Simulation summary

crystal	space group	theory	result
Y4CuO7	C2/m	r2SCAN+U	net magnetization 0.00 Bohr magnetons per atom
Zr4Mo2Sn3C3	C2/c	r2SCAN meta-GGA	electron occupation of the 4d subshell per zirconium atom 3.0; occupied Zr 4d band centre relative to EF -3.06 eV; electron occupation of the 4d subshell per molybdenum atom 5.1; occupied Mo 4d band centre relative to EF -3.06 eV; electron occupation of the 5s subshell per tin atom 1.4; occupied Sn 5s band centre relative to EF -7.90 eV
Ca2Cu(Te2O4F2)(TeO3)2	P-1	r2SCAN+U	magnitude of the Cu spin magnetic moment with spin-orbit coupling 0.69 μ_B
Y4GaSeS2	P2/m	r2SCAN meta-GGA	average atomic basin volume of yttrium from Bader analysis 16.0 Å³; average atomic basin volume of gallium from Bader analysis 32.8 Å³; average atomic basin volume of selenium from Bader analysis 31.1 Å³; average atomic basin volume of sulfur from Bader analysis 28.4 Å³
Sc3RhZn	Cmcm	r2SCAN meta-GGA	partial DOS of Sc 3d states at EF per eV and Sc atom 0.75; partial DOS of Rh 4d states at EF per eV and Rh atom 0.35; partial DOS of Zn 3d states at EF per eV and Zn atom 0.014
BaInSn4	F-43m	r2SCAN meta-GGA	ε2^inter(3 eV) 9.7; ε2^inter(5 eV) 3.3
RhBiAs	P21/c	r2SCAN meta-GGA	N(EF) including spin-orbit coupling 0.06 per eV per atom
La5ScAg6	Immm	r2SCAN meta-GGA	shear modulus μ 16.4 GPa; modulus of elasticity 44.6 GPa; lateral contraction ratio ν 0.36; D_calc 7.31 g cm⁻³; bulk modulus under hydrostatic loading 54.6 GPa; universal anisotropic index 0.32